First-principles data

HSE06 hybrid DFT run on GeSc2Te4 (C2/m, no. 12) finished: calculated bandgap = 0.80 eV
HSE06 hybrid DFT run on CaP2Zr (R-3m, no. 166) finished: calculated bandgap = 0.00 eV
HSE06 hybrid DFT run on AlPRb (P-3m1, no. 164) finished: calculated bandgap = 0.00 eV
HSE06 hybrid DFT run on CuScSeS (P3m1) finished: calculated bandgap = 1.70 eV
TASK run on C2FLa2 (C2/c, no. 15) finished: calculated bandgap = 0.00 eV
r²SCAN+rVV10 run on stibnite diantimony trisulfide finished: calculated bandgap = 1.47 eV; vs observed: band gap = 1.72 eV (stibnite)
HSE06 hybrid DFT run on Au3CsK2Sb2 (R-3m, no. 166) finished: calculated bandgap = 1.34 eV
DFT-LDA run on Ge5Ti6 (Ibam, no. 72) finished: calculated bandgap = 0.00 eV
HSE06 hybrid DFT run on GeAs4Se8 (F-43m) finished: calculated bandgap = 0.89 eV
an optimally tuned hybrid with spin-orbit coupling run on Li2S3Sb (P-1, no. 2) finished: calculated bandgap = 3.07 eV
HSE06 hybrid DFT run on CuGaOS (P21/c, no. 14) finished: calculated bandgap = 1.34 eV
r2SCAN meta-GGA run on CrCuO6Te (Pnn2, no. 34) finished: calculated bandgap = 0.00 eV